First-principles data

Crystal	Case	Method	Remark	Energy relative to O on the surface [eV]
interstitial oxygen just below the platinum (111) surface	least tightly bound of 2 adsorbed O per cell (4.2 per nm²), incorporated at its most favorable site up to 2.15 Å into the slab, with the others kept on the surface	r2SCAN+rVV10 on rescaled rev-vdW-DF2 geometries	the same calculation in rev-vdW-DF2 missed its lab check on pure metals	1.32
subsurface interstitial O under the Al-terminated γ-TiAl(110) surface	indices of the four-atom cell, the most weakly bound atom of an adsorbed layer of 10.2 O atoms/nm² (7 per cell), with the others left on the surface, most stable site 2.15 to 5 Å deep	BEEF-vdW on rescaled rev-vdW-DF2 geometries	the same calculation in rev-vdW-DF2 missed its lab check on pure metals	0.80